Computed values

| Compound | Symmetry | Case | Method | Remark | Result |
|---|---|---|---|---|---|
| monoclinic BaTiV2O8 | C2/m, no. 12 | neutral antisite vanadium on the Ti sublattice, 48-site supercell | BEEF-vdW | - | M_tot per cell 0.999 Bohr magnetons; maximum atom-resolved spin moment 0.839 Bohr magnetons |
| triclinic Cs2ZnP2Se6 | P-1, no. 2 | Cl substitutional on Se (site 1 of 6), substituted fraction x = 1/24 | DFT (PBEsol) | - | M_tot per cell 1 Bohr magnetons; maximum atom-resolved spin moment 0.197 Bohr magnetons |
| γ-CuMoO4 | - | Fe substitutional on Cu (site 1 of 3), substituted fraction x = 1/6 | TASK | doubtful | M_tot per cell 7.035 Bohr magnetons; maximum atom-resolved spin moment 4.188 Bohr magnetons |
| orthorhombic Cu2HgSiS4 | Pmn21, no. 31 | Cr substitutional on Si, substituted fraction x = 1/4 | r²SCAN+rVV10 | - | M_tot per cell 2 Bohr magnetons; maximum atom-resolved spin moment 2.219 Bohr magnetons |
| orthorhombic Ba2In2O5 | Pmm2, no. 25 | neutral vacant In site (6-fold site), 36-site supercell | DFT (PBEsol) | doubtful: the moment doesn't fit the electron count, so bands are partly filled on this k-mesh | M_tot per cell 1.222 Bohr magnetons; maximum atom-resolved spin moment 0.214 Bohr magnetons |
| cubic Cs2LuAgCl6 | Fm-3m, no. 225 | neutral vacant Lu site, 40-site supercell | r²SCAN+rVV10 | - | M_tot per cell 2.996 Bohr magnetons; maximum atom-resolved spin moment 0.387 Bohr magnetons |
| Cs2BaThS4 | P2/m | As substituting for S (next to 1 Th), 6.25% As | DFT (r2SCAN) | - | M_tot per cell 1 Bohr magnetons; maximum atom-resolved spin moment 0.596 Bohr magnetons |
| triclinic FeRh2Se4 | P-1, no. 2 | Al substitutional on Fe, substituted fraction x = 1/4 | r²SCAN+rVV10 | doubtful: the moment doesn't fit the electron count, so bands are partly filled on this k-mesh | M_tot per cell 3.478 Bohr magnetons; maximum atom-resolved spin moment 3.264 Bohr magnetons |
| rhombohedral Ba2LaRuO6 | R-3, no. 148 | Nb substitutional on Ba, substituted fraction x = 1/8 | DFT (r2SCAN) | not the ground state | M_tot per cell 9 Bohr magnetons; maximum atom-resolved spin moment 1.530 Bohr magnetons |
| famatinite-type InGa3P4 | I-42m | neutral In vacancy, 32-atom cell | DFT (r2SCAN) | doubtful: the moment doesn't fit the electron count, so bands are partly filled on this k-mesh | M_tot per cell 0.775 Bohr magnetons; maximum atom-resolved spin moment 0.093 Bohr magnetons |
| monoclinic Li2MnTeO6 | C2, no. 5 | neutral vacant O site (site 2 of 3), 30-site supercell | DFT (r2SCAN) | - | M_tot per cell 9 Bohr magnetons; maximum atom-resolved spin moment 2.626 Bohr magnetons |
| trigonal ordered Mg0.375Zn0.625S | P3m1, no. 156 | N substitutional on S (site 5 of 8), substituted fraction x = 1/24 | DFT (PBEsol) | doubtful | M_tot per cell 0.421 Bohr magnetons; maximum atom-resolved spin moment 0.200 Bohr magnetons |
| Al2SnO5 | Cmcm | Ga substituting for Sn, 1 in 6 | DFT (PBEsol) | - | M_tot per cell 1 Bohr magnetons; maximum atom-resolved spin moment 0.182 Bohr magnetons |
| GaAl6As6Sb | R3m | neutral Al vacancy (site 5 of 6), 42-atom cell | DFT (r2SCAN) | doubtful: the moment doesn't fit the electron count, so bands are partly filled on this k-mesh | M_tot per cell 2.11 Bohr magnetons; maximum atom-resolved spin moment 0.304 Bohr magnetons |
| Y2Co12P7 | P-6 | Sc substituting for Y (15-fold site), 1 in 4 | r²SCAN+rVV10 | doubtful: the cells may differ in a second way, such as a distortion that only some of them made, so their differences needn't come from the stated change | M_tot per cell 14.26 Bohr magnetons |
| Ga5Al2As7 | Imm2 | neutral Ga vacancy (site 1 of 3), 28-atom cell | DFT (PBEsol) | doubtful | M_tot per cell 0.158 Bohr magnetons; maximum atom-resolved spin moment 0.028 Bohr magnetons |
| LaYO3 | P-6m2 | neutral O vacancy, 30-atom cell | vdW-DF2 | doubtful: the moment doesn't fit the electron count, so bands are partly filled on this k-mesh | M_tot per cell 0.585 Bohr magnetons; maximum atom-resolved spin moment 0.160 Bohr magnetons |
| trigonal ordered Ga0.5Al0.5Te0.125Se0.875 | P3m1, no. 156 | Hg substitutional on Ga (site 2 of 4), substituted fraction x = 1/16 | DD-r²SCANH | doubtful | M_tot per cell 0.500 Bohr magnetons; maximum atom-resolved spin moment 0.081 Bohr magnetons |
| monoclinic KTcCl3 | Cc, no. 9 | S substitutional on Cl (site 1 of 6), substituted fraction x = 1/24 | DFT (LDA) | - | M_tot per cell 1 Bohr magnetons; maximum atom-resolved spin moment 0.441 Bohr magnetons |
| rhombohedral ordered Ga0.375Al0.625P0.875As0.125 | R3m, no. 160 | neutral Ga self-interstitial, 48-site supercell | DFT (LDA) | doubtful | M_tot per cell 0.001 Bohr magnetons; maximum atom-resolved spin moment 0.000 Bohr magnetons |
| monoclinic Rb2ThPbS4 | P2/m, no. 10 | neutral antisite Pb on the Th sublattice, 32-site supercell | DFT (LDA) | doubtful | M_tot per cell 0.002 Bohr magnetons |
| rhombohedral Na4CdAs2 | R-3m, no. 166 | neutral vacant Na site (10-fold site), 28-site supercell | DFT (r2SCAN) | doubtful | M_tot per cell 0.234 Bohr magnetons; maximum atom-resolved spin moment 0.022 Bohr magnetons |
| orthorhombic ScNiNO | Pmmm, no. 47 | neutral vacant O site, 32-site supercell | r²SCAN+rVV10 | - | M_tot per cell 0.000 Bohr magnetons; maximum atom-resolved spin moment 1.533 Bohr magnetons |
| monoclinic Sc4Cu4PO7 | Cm, no. 8 | two dopants in close proximity | DFT (PBEsol) | doubtful | M_tot per cell 0.201 Bohr magnetons; maximum atom-resolved spin moment 0.018 Bohr magnetons |